Simulation summary

Q: What does DFT (r2SCAN) give for Cu2Sn3 (space group R-3c)?
A: The formation energy is 0.10 eV/atom.

Q: What does r2SCAN+U+rVV10 give for RbCaCoCl5 (space group C2/c)?
A: The formation energy is -1.97 eV/atom.

Task: estimate the DFT (r2SCAN) result for Ti6GeSi2 (space group P-62m).
Answer: formation energy -0.68 eV/atom

Q: What does DFT (r2SCAN) give for LaNi2Si3 (space group I4/mmm)?
A: The formation energy is -0.62 eV/atom.

Task: estimate the DFT (r2SCAN) result for TlMgPS4 (space group P21/m).
Answer: formation energy -0.76 eV/atom

Task: estimate the r2SCAN+rVV10 result for calcium hexafluorophosphate (space group P-4m2).
Answer: formation energy -3.12 eV/atom

Q: What does DFT (r2SCAN) give for Co4Ni15Pd (space group P4/mmm)?
A: The formation energy is 0.02 eV/atom.

Task: estimate the DFT (r2SCAN) result for Rh2PdIn3 (space group P4/mmm).
Answer: formation energy -0.53 eV/atom

Q: What does DFT (r2SCAN) give for Ac2Ni2In (space group Cmmm)?
A: The formation energy is -0.37 eV/atom.

Q: What does r2SCAN+rVV10 give for ordered Sr0.5Ca0.5Sb2 (space group Pm)?
A: The formation energy is -0.77 eV/atom.

Task: estimate the DFT (r2SCAN) result for BaCaBe2(BO3)2F2 (space group P-3c1).
Answer: formation energy -3.24 eV/atom

Task: estimate the DFT (r2SCAN) result for CuSn2 (space group I4/mcm).
Answer: formation energy 0.16 eV/atom

Q: What does DFT (r2SCAN) give for BaAg2MnS4 (space group I222)?
A: The formation energy is -0.91 eV/atom.

Task: estimate the r2SCAN+rVV10 result for Ba2TmInSe5 (space group Cmc21).
Answer: formation energy -1.93 eV/atom

Task: estimate the DFT (r2SCAN) result for La2Cu4AuSi3 (space group P-4m2).
Answer: formation energy -0.52 eV/atom

Task: estimate the r2SCAN+U result for RbK2CeCl6 (space group P21/c).
Answer: formation energy -2.43 eV/atom

Task: estimate the DFT (r2SCAN) result for Mg3Ga4Al7 (space group C2/m).
Answer: formation energy -0.01 eV/atom

Q: What does DFT (r2SCAN) give for La3YAu4 (space group P4/mmm)?
A: The formation energy is -0.85 eV/atom.

Task: estimate the DFT (r2SCAN) result for HfV2Ga4 (space group I4/mmm).
Answer: formation energy -0.44 eV/atom

Q: What does DFT (r2SCAN) give for Sb5(PO4)6 (space group P1)?
A: The formation energy is -1.95 eV/atom.

Task: estimate the DFT (r2SCAN) result for Sr2Pt3GaSn4 (space group P-4m2).
Answer: formation energy -0.76 eV/atom

Task: estimate the DFT (r2SCAN) result for CuGe3As4 (space group Pmn21).
Answer: formation energy 0.01 eV/atom

Task: estimate the DFT (r2SCAN) result for Cu14GaSi (space group Amm2).
Answer: formation energy -0.01 eV/atom

Task: estimate the r2SCAN+rVV10 result for AgTeF5 (space group Pnma).
Answer: formation energy -1.99 eV/atom